reactant complex of the gas-phase protolysis Al(CH3CH(CH3)O)(CH3)2 + HCOOH → Al(CH3CH(CH3)O)(HCOO)(CH3) + CH4, multiplicity: singlet by PW6B95-D3(BJ)//ωB97X-D3(BJ) (remark: not checked against measurements) → ΔH(298 K) relative to separated reactants -72.1 kJ/mol
reactant complex of the gas-phase reaction Hf(CH3)2Cp2 + Si(O)(OSiH3)3 → Hf(CH2)(CH3)Cp2 + Si(OH)(OSiH3)3, doublet; second reactant: a molecular model of a non-bridging oxygen, which is an Si-O radical; surface modeled: silica by PW6B95-D3(BJ)//ωB97X-D3(BJ) (remark: not checked against measurements) → ΔH(298 K) relative to separated reactants -51.9 kJ/mol
initial complex formed between Al(CH3)2Cl and SiCl2 in the gas phase en route to the insertion product Al(SiCl2CH3)(CH3)Cl, multiplicity: singlet by PBE0-D3(BJ)//ωB97X-D3(BJ) (remark: not checked against measurements) → ΔH(298 K) relative to separated reactants -91.0 kJ/mol
pre-reaction complex of the gas-phase ligand exchange CuI + SiH2Cl2 → CuCl + SiH2ClI, multiplicity: singlet by r2SCAN-D4//ωB97X-D3(BJ) (remark: not checked against measurements) → ΔH(298 K) relative to separated reactants -95.5 kJ/mol
the reactant complex of the gas-phase abstraction Pt(MeCp)(CH3)3 + Cl → Pt(MeCp)(CH2)(CH3)2 + HCl, doublet by r2SCAN-D4//ωB97X-D3(BJ) (remark: not checked against measurements) → ΔH(298 K) relative to separated reactants -152.2 kJ/mol
product complex for the gas-phase ligand-exchange reaction RuF5 + AlH(CH3)2 → RuHF4 + Al(CH3)2F, quartet state by PW6B95-D3(BJ)//ωB97X-D3(BJ) (ωB97X-V for some structures) (remark: not checked against measurements) → ΔH(298 K) relative to separated reactants -466.6 kJ/mol
product complex of the gas-phase reaction CoCp2 + SiH(NH2)3 → CoHCp + Si(NH2)3(cyclo[CHCHCHCHCH]), doublet; second reactant: a molecular model of a hydride on nitride; surface modeled: silicon nitride by r2SCAN-D4//ωB97X-D3(BJ) (remark: not checked against measurements) → ΔH(298 K) relative to separated reactants 61.8 kJ/mol
reactant complex of the gas-phase ligand exchange Nb((CH3)3CN)(N(CH3)2)3 + AlH3 → NbH((CH3)3CN)(N(CH3)2)2 + AlH2(N(CH3)2), multiplicity: singlet by ωB97M-V//ωB97X-D3(BJ) (remark: not checked against measurements) → ΔH(298 K) relative to separated reactants -153.3 kJ/mol
reactant-complex minimum on the gas-phase potential energy surface for SiCl3(CH2CH2CH3) + Si(OH)(OSiH3)3 → SiCl2(OH)(CH2CH2CH3) + SiCl(OSiH3)3, singlet; second reactant: a molecular model of a lone silanol; surface modeled: silica by r2SCAN-D4//ωB97X-D3(BJ) (remark: not checked against measurements) → ΔH(298 K) relative to separated reactants -22.0 kJ/mol
an intermediate of the gas-phase reaction Si(OCH3)3(CH2CH2CH3) + cyclo[OSiH2OSiH2OSiH2] → Si(OCH3)2(CH2CH2CH3)(OSiH2OSiH2OSiH2OCH3), singlet, with both the old and the new bonds; second reactant: a molecular model of a siloxane ring of three Si; surface modeled: silica by r2SCAN-D4//ωB97X-D3(BJ) (remark: not checked against measurements) → ΔH(298 K) relative to separated reactants 33.0 kJ/mol
intermediate in the gas-phase oxidative addition of H2 to Ru(CH2CHCHCH2)(CO)2 to give RuH2(CH2CHCHCH2)(CO)2, spin multiplicity 1, containing both the breaking and the forming bonds by ωB97M-V//ωB97X-D3(BJ) (remark: not checked against measurements) → ΔH(298 K) relative to separated reactants -76.1 kJ/mol
reactant-complex minimum on the gas-phase potential energy surface for HfCl4 + Si(NH2)3 → HfCl3 + SiCl(NH2)3, doublet; second reactant: a molecular model of a K centre, which is a threefold Si with an unpaired electron; surface modeled: silicon nitride by ωB97M-V//ωB97X-D3(BJ) (remark: not checked against measurements; strong spin-orbit coupling is left out) → ΔH(298 K) relative to separated reactants -147.6 kJ/mol
reactant complex (RC) of the protolysis MoO2Cl2(g) + HCOOH(g) → MoO2(HCOO)Cl(g) + HCl(g), multiplicity: singlet by ωB97M-V//ωB97X-D3(BJ) (remark: not checked against measurements) → ΔH(298 K) relative to separated reactants -37.8 kJ/mol
the reactant complex of the gas-phase silylation RhCl(CO)2 + SiH2Cl2 → Rh(SiHCl2)(CO)2 + HCl, singlet by PW6B95-D3(BJ)//ωB97X-D3(BJ) (remark: not checked against measurements) → ΔH(298 K) relative to separated reactants -74.4 kJ/mol
the reactant complex of the gas-phase oxidative addition Ir(EtCp) + H2O → IrH(EtCp)(OH), triplet by r2SCAN-D4//ωB97X-D3(BJ) (remark: not checked against measurements; strong spin-orbit coupling is left out) → ΔH(298 K) relative to separated reactants -89.2 kJ/mol
the reactant complex of the gas-phase oxidative addition RhCl3 + NH3 → RhH(NH2)Cl3, singlet by PW6B95-D3(BJ)//ωB97X-D3(BJ) (remark: not checked against measurements; a ground state's spin is unsure) → ΔH(298 K) relative to separated reactants -137.2 kJ/mol